Simulation summary

With DFT-LDA, we obtain for Ni6PdFe (P4/mmm) a density of states within about 0.2 eV of the Fermi energy of 1.196 states/eV per atom, a spin polarization near E_F of -66.77 % and a largest local spin magnetic moment μ_spin of 2.802 Bohr magnetons.
Calculations on Zr2Lu2O7 pyrochlore with GGA-PBEsol yield an enthalpy of formation of -3.47 eV per atom.